DFT results

Pd₈AlSi₃ (Pm3̄m) | DFT-r2SCAN | net magnetization 0.00 μ_B/atom
Pd₅Hg₂Ge (P4/mmm) | DFT-PBEsol | net magnetization 0.00 μ_B/atom
Sr₁₆MnCr₇W₈O₄₈ (I4/m) | r²SCAN+U (remark: the magnetic order is undecided) | net magnetization 0.06 μ_B/atom
Hf₇RuO₁₆ (P1) | DFT-r2SCAN | net magnetization 0.00 μ_B/atom